r2SCAN gives an O atom (bonded to 4 In; 3.83 Å from the defect) at an O vacancy (charge 0; the missing O was bonded to 3 In and 1 Ga; nearest metals In at 1.7 Å, Ga at 1.8 Å, In at 2.2 Å, In at 2.6 Å and Ga at 3.0 Å) in In-Ga-O in the amorphous phase (In:Ga at. ratio 1:1) (remark: such values missed their lab check; a learned potential made the glass) a quadrupole coupling C_Q of ¹⁷O of 2.50 MHz and a field-gradient asymmetry η of 0.51.
r2SCAN-D4/SMD//B3LYP-D4 gives the aqueous cleavage of the Ga-O bond of Ga(OH)2(H2O)-OIn(OH)2(H2O) (a cluster model of an oxide of In, Ga, Zn or Sn, such as IGZO or ITO) by HF with H3O⁺ (3 further explicit waters, etchant at 1 mol/L, its parts already together, a path on which the metal first binds the new group) (remark: this method missed its lab check; the metal has fewer neighbors than in many solids, so may react far more easily than its film; the metal may hold too few waters; ωB97M-V's barriers on metals are below measured ones; forms with a further bridge, which can be much lower, were left out) a Gibbs energy barrier at 25 °C (largest rise from the reactants or any minimum reached first) of 30.9 kJ/mol and a log10 of the Eyring rate per bond in s⁻¹ (25 °C, 1 mol/L of preassociated etchant) of 7.4.
HSE06 at r2SCAN's lattice gives the strontium-hydrogen pair (Sr_La–H_i) in rhombohedral lanthanum aluminate (space group R-3c) (charge 0, C1 symmetry, local vibrational mode: the 3rd highest of 3, a bend or wag of H across its bond to O) a harmonic wavenumber of 1022 cm-1.
HSE06 on r2SCAN geometries gives an O atom (bonded to 2 In, 1 Ga and 1 Zn; 3.87 Å from the defect) at an O vacancy with one H 2.1 Å away (charge -1; as H on metal; the missing O was bonded to 2 In and 1 Ga; the metals nearest to the vacant site are Ga at 1.5 Å, In at 1.7 Å, In at 2.3 Å, Ga at 3.8 Å and In at 3.9 Å) in amorphous indium gallium zinc oxide with an atomic ratio of In:Ga:Zn = 2:1:1 (remark: such values missed their lab check; a learned potential made the glass; metals trap two of the electrons, and in HSE06 such forms are almost never as stable as charge +1) a quadrupole coupling C_Q of ¹⁷O of 2.27 MHz.
LAK on r2SCAN geometries predicts that an O atom (bonded to 2 Ga and 1 Zn; 2.91 Å from the defect) at interstitial H (charge -1; as H on metal; nearest metals Ga at 1.6 Å, Zn at 2.2 Å, Zn at 2.6 Å, Ga at 3.1 Å and Ga at 3.2 Å) in amorphous indium gallium zinc oxide with an atomic ratio of In:Ga:Zn = 1:2:1 (remark: such values missed their lab check; a learned potential made the glass; usually not the lowest form at this charge; includes a lasting rearrangement of the glass) has a quadrupole coupling C_Q of ¹⁷O of 4.80 MHz.
HSE06 gives Be on Ga's site next to Fe on Ga's site in wurtzite GaN (space group P63mc) (charge -1, spin 5/2, about C1 symmetry, nucleus: Ga with 4 N at 1.95 Å, 3.17 Å from the atom with the most spin) a quadrupole coupling eQVzz/h of ⁶⁹Ga of 2.40 MHz, a field-gradient asymmetry η of 0.56, a net spin on the atom (in its Voronoi cell) of 0.008 electrons, a net s spin on the atom (in its PAW sphere) of 0.002 electrons, a net p spin on the atom (in its PAW sphere) of 0.004 electrons and a net d spin on the atom (in its PAW sphere) of 0.003 electrons.
RPBE//rev-vdW-DF2 gives the surface step Rh(hfac)* + H* → Rh* + Hhfac* on Rh(100) (Hhfac: hexafluoroacetylacetone (enol), hfac: hexafluoroacetylacetonate) (remark: this method puts whole depositions too far uphill; a bond is so stretched that an adsorbate may be little more than its pieces) a reaction energy (each species adsorbed separately) of -0.16 eV.
r2SCAN predicts that a Zn atom (with a share of the trapped electrons; neighbours O at 1.98, 2.05 and 2.10 Å; nearest metal Zn at 2.45 Å; 4.29 Å from the defect) at interstitial H (charge -1; as a hydroxyl; nearest metals Zn at 2.4 Å, Zn at 2.4 Å, Zn at 2.7 Å, Zn at 2.8 Å and Zn at 2.9 Å) in In-Zn-O in the amorphous phase (In:Zn at. ratio 1:3) (remark: a learned potential made the glass; it may ionize in a larger cell; metals trap two of the electrons, and in HSE06 such forms are almost never as stable as charge +1; includes a lasting rearrangement of the glass) has a gain of s electrons in the atom's sphere (relative to the same atom without the defect) of 0.07.
r2SCAN on r2SCAN+rVV10 geometries predicts that a surface Hf atom (bonded to 4 F and 4 O; 2.2 Å below the adsorbate-free surface's top heavy atom) beside intact adsorbed BuSH on fluorinated (-111) facet of m-HfO2 (θ_F = 18.3 nm⁻²) (0.76 nm⁻² coverage) (remark: the surface is metastable, as it has a lower form; a bond of the surface opens) has a Bader charge of Hf (ground state) of 2.73 e and a Bader charge of Hf (with the core hole, counting its charge) of 2.92 e.
HISS + transition-state theory with r2SCAN prefactors predicts that fluorine interstitial in low-density a-InGaZnO4 with a density of 5.53 g cm⁻³ (averaged over sites) (remark: a learned potential made the glass; not checked against measurements; a lower hop is often missed; one hop doesn't show how mobile it is) has a log10 of the lowest-barrier hop's rate per second (charge -1, F moves to another place, at 100 °C) of -2.5, a log10 of the lowest-barrier hop's rate per second (charge -1, F moves to another place, at 250 °C) of 1.9 and a log10 of the lowest-barrier hop's rate per second (charge -1, F moves to another place, at 400 °C) of 4.3.
HSE06 on r2SCAN geometries predicts that an O atom (bonded to 1 In and 2 Ga; 2.45 Å from the defect) at interstitial H (charge -1; as H on metal; nearest metals In at 1.8 Å, In at 2.0 Å, Ga at 2.7 Å, Ga at 2.9 Å and Ga at 3.0 Å) in In-Ga-O in the amorphous phase (In:Ga at. ratio 1:2) (remark: such values missed their lab check; a learned potential made the glass; usually not the lowest form at this charge; the sign means little, as η is near 1) has a quadrupole coupling C_Q of ¹⁷O of -4.35 MHz.
r2SCAN+rVV10 gives the ligand transfer F* + Zn(CH3)2 → CH3* + ZnF(CH3), which hands CH3 to a top Ga atom (originally bonded to 5 F) on GaF3(01-12) at its fivefold site (2.01 nm² cell) a Bader charge of the reacting Ga atom at the transition state of 2.18 e, a Bader charge of the reacting F atom at the transition state of -0.74 e, a Bader charge of the reacting Zn atom at the transition state of 0.97 e and a Bader charge of the reacting C atom at the transition state of -0.40 e.
LAK on r2SCAN geometries gives CdTe:Cl (F-43m, N_Cl = 9.0×10²⁰ cm⁻³, 6.25% of Te sites) (periodically arranged neutral impurities, cell dimensions from r2SCAN+rVV10 for the undoped crystal, no spin-orbit interaction) (remark: the same calculation in HSE06 missed its lab check; the mass is rough, as the band is strongly mixed; the sampled k-points may miss some valleys) an optical effective mass of the electrons of 0.378 m_e and a unscreened plasma energy of 1.81 eV.
r2SCAN gives amorphous SrTiO3 with one added La atom (charge state +3, averaged over the lowest-energy site in each cell) (remark: this method missed its lab check; a learned potential made the glass) a distance from La to its nearest atom of 2.38 Å.
r2SCAN on r2SCAN+rVV10 geometries gives the reaction Sn-O + H2 → Sn-H + H-O of one molecule with one Sn-O bond in glassy SnO2 (for one representative 2.03 Å Sn–O bond, attacked Sn coordinated by 6 O, leaving O by 3 Sn, at 107° and 127° to the breaking bond) (remark: the same calculation in r2SCAN+rVV10 missed its lab check on reaction energies; a learned potential made the glass; other bonds change too; the search is unsure in glasses with a metal; reducing the cations instead may be far more favourable; the attacked bond doesn't fully break) a reaction energy (from the free gas and the empty glass, negative if favourable) of 1.21 eV.
HSE06 on r2SCAN geometries gives an O atom (bonded to 4 Zn; 3.13 Å from the defect) at an O vacancy (charge 0; the missing O was bonded to 2 In and 2 Zn; nearest metals In at 1.2 Å, Zn at 2.0 Å, In at 2.5 Å, Zn at 2.7 Å and Zn at 3.6 Å) in In-Zn-O in the amorphous phase (In:Zn at. ratio 1:5) (remark: such values missed their lab check; a learned potential made the glass) a quadrupole coupling C_Q of ¹⁷O of -1.96 MHz.
r2SCAN predicts that an O atom (bonded to 1 Ga and 3 Zn; 2.76 Å from the defect) at interstitial H (charge +1; as a hydroxyl; nearest metals Ga at 2.4 Å, Zn at 2.5 Å, Zn at 2.6 Å, Zn at 2.8 Å and Ga at 2.9 Å) in amorphous Ga-Zn oxide (Ga:Zn = 1:2) (remark: not checked against measurements; a learned potential made the glass; includes a lasting rearrangement of the glass; without the cell's charged background, about 0.2 eV higher per unit of positive charge; with the core hole its sign may differ) has an initial-state O 1s binding-energy shift (relative to its element's mean in the defect-free film) of -0.12 eV and an initial-state O 1s binding-energy shift (relative to the same atom without the defect) of -0.23 eV.
r2SCAN ΔSCF on r2SCAN+rVV10 geometries gives a C atom (in C11H25HfN3; bonded to H, 2 C and Hf; one of 5 alike) of reacted HfCp(NMe2)3 (turned into C11H25HfN3 (with H2 from the slab, on O)) on hydroxylated β-Ga2O3(010) surface with 5.8 terminal and 5.8 bridging OH groups per nm² (0.73 nm⁻² coverage) (remark: its lab check passed, but had no case like this; other products may be lower) a core-level C 1s binding energy (from the vacuum level of the adsorbate-free surface, calibrated to one measured line) of 289.98 eV.
rev-vdW-DF2 predicts that an ordered monolayer of the phosphonic acid C11H23O3P (R-PO(OH)2 → RPO3H* + ½ H2, R = undec-10-enyl) on clean nickel (111) surface (remark: not checked against measurements; a small difference, which magnifies errors) has a reaction energy per added molecule (on going from 3.21 to 3.85 per nm², negative if favourable) of -2.0 eV and a reaction energy per added molecule (on going from 3.85 to 4.81 per nm², negative if favourable) of -2.6 eV.
transition-state theory with Eckart tunneling on ωB97M-V//ωB97X-D3(BJ) gives the gas-phase reaction MoCp2 + SiH3NHSiH3 → MoH(N(SiH3)2)Cp2 (second reactant: a molecular model of an imide bridge; surface modeled: silicon nitride) (remark: not checked against measurements; needs a change of spin, so may be far slower; another path, which needs no crossing of spins, may set the rate) a log10 of the rate constant in cm³ molecule⁻¹ s⁻¹ (100 °C, singlet path, high-pressure limit) of -23.9, a log10 of the rate constant in cm³ molecule⁻¹ s⁻¹ (200 °C, singlet path, high-pressure limit) of -22.3, a log10 of the rate constant in cm³ molecule⁻¹ s⁻¹ (300 °C, singlet path, high-pressure limit) of -21.2 and a log10 of the rate constant in cm³ molecule⁻¹ s⁻¹ (400 °C, singlet path, high-pressure limit) of -20.3.
RPBE//rev-vdW-DF2 predicts that the reaction CH3CH(CH3)OH* → CH3CH(CH3)O* + H* on Ru(0001) precovered with 5.9 Cl per nm² (1.02 nm² cell) has an activation barrier from the adsorbed reactant of 1.10 eV and an energy of the transition state less that on the clean surface, both relative to the gas of 0.33 eV.
LDA on r2SCAN+rVV10 geometries predicts that the short-circuited TiN(111)/wz-Al0.67Sc0.33N(0001)/TiN(111) heterostructure with each electrode terminated by its Ti plane (8 cation planes thick, ordered alloy with zigzag chains of the rarer cation, rock-salt TiN strained to fit the film, single domain, with Y in place of all the outermost cations at its top interface) (remark: not checked against measurements; the electrode is strained by up to 5.6%; an interface reacted; carriers spilled into the film in r2SCAN+rVV10, so barriers and fields reflect a pinned band edge, not the interface; such voltages were far off in lab checks, mostly with the wrong sign) has a built-in voltage (top electron barrier minus bottom, at zero displacement field) of -0.97 V.
harmonic transition-state theory on rev-vdW-DF2 predicts that CH3CH2CH2CH2* → CH3CH2CH2CH* + H* on the Sc/Si-terminated ScSi(010) surface (lattice constants c < a < b) (remark: this method missed its lab check on barriers) has a log10 of the forward rate constant in s⁻¹ (200 °C) of -3.1, a log10 of the forward rate constant in s⁻¹ (300 °C) of -0.3, a log10 of the forward rate constant in s⁻¹ (400 °C) of 1.7 and a log10 of the backward rate constant in s⁻¹ (300 °C, per site at unit coverages) of 5.0.
RPBE on rescaled r2SCAN geometries gives a carbon interstitial in zirconium (space group P63/mmc) (C at the most stable site, with 6 Zr neighbors, diamond reference) (remark: the same calculation in r2SCAN missed its lab check on heats of solution) a solution energy (without zero-point energy) of -1.77 eV.
HSE06 predicts that a Ga dangling bond with three N back-bonds and added SH near the SiO2 interface on the polar faces of Al0.25Ga0.75N (0.6 Å inside Al0.25Ga0.75N from interface 1, where its (0001) metal face meets SiO2) (remark: one site in one model; the passivant also bonds to other atoms; the passivant doesn't stay bonded at the defect; the defect moves or rebonds away from this site) has a net spin moment (charge state +2) of 0.00 μB.
DD-r2SCAN predicts that a carbon-on-oxygen substitution in m-zirconia (O site surrounded by 3 Zr atoms averaging 2.09 Å away, m_tot(q = +4) = 0 μB, m_tot(q = +3) = 1 μB) (remark: it has rearranged away from the named sites; such barriers missed their lab check, and real ones can be far lower) has a classical capture barrier from the configuration-coordinate curves (electron capture at charge +4) of 0.98 eV and a Marcus capture barrier (electron capture at charge +4) of 0.64 eV.
G0W0@ωB97X-D3(BJ)//ωB97X-D3(BJ) predicts that gaseous Mo(CO)4(PF3) (name: tetracarbonyl(trifluorophosphine)molybdenum) (remark: not checked against measurements) has a binding energy of occupied level 19 (counted from the highest, with levels of like energy grouped) of 34.9 eV, a binding energy of occupied level 20 (counted from the highest, with levels of like energy grouped) of 38.3 eV and a binding energy of occupied level 21 (counted from the highest, with levels of like energy grouped) of 39.8 eV.
r2SCAN predicts that a cobalt-on-indium substitution in bixbyite indium oxide (In site surrounded by 6 O atoms averaging 2.18 Å away, m_tot(q = 0) = 4 μB, m_tot(q = -1) = 3 μB) (remark: the spin is unsure; a lower electronic state was found; the carrier changes its orbital on the way; a real capture probably passes through an excited state; one charge would lose its carrier to a band; such barriers missed their lab check, and real ones can be far lower) has a classical capture barrier from the configuration-coordinate curves (electron capture at charge 0) of 0.20 eV.
rev-vdW-DF2 gives solid Fe(C8H9O2)2 (C8H9O2 has SMILES CCOC([O-])=C1C=CC=C1) (molecular crystal, space group P21/c, 4 formula units per primitive cell) a density of 1.536 g/cm³ and a lattice constant along the unique axis of 10.085 Å.
RPBE on r2SCAN geometries gives Cd on Si's site in NbSi2 (space group P6222) (rich limits set by the pure elements or spontaneous vacancies, ignoring other compounds) (remark: not checked against measurements) a solution energy (Nb-rich, Cd from bulk Cd) of 1.43 eV and a solution energy (Si-rich, Cd from bulk Cd) of 2.22 eV.
r2SCAN+rVV10 on rescaled r2SCAN geometries predicts that an iodine interstitial in titanium carbide (space group Fm-3m) (I on the C site with the host atom pushed off it, p(I2) = 1 bar, assuming no compound formation) (remark: not checked against measurements; the small cell strains the interstitial, raising its energy) has a log10 of the solubility in I atoms per host atom (100 °C) of -135.0, a log10 of the solubility in I atoms per host atom (400 °C) of -76.8 and a log10 of the solubility in I atoms per host atom (800 °C) of -49.7.
ωB97M-V/SMD//B3LYP-D4 with no outer waters gives the aqueous conversion of [Ce(C5H7O2)2(H2O)4]⁺ (square antiprismatic, doublet, ligand bound by 4 carbonyl O) to [Ce(C5H7O2)2(H2O)5]⁺ (capped square antiprismatic, doublet, ligand bound by 4 carbonyl O) (balanced by liquid water; ligand, in any protonation state: acetylacetonate) (remark: not checked against measurements) a standard Gibbs energy change at 25 °C of 5.1 kJ/mol.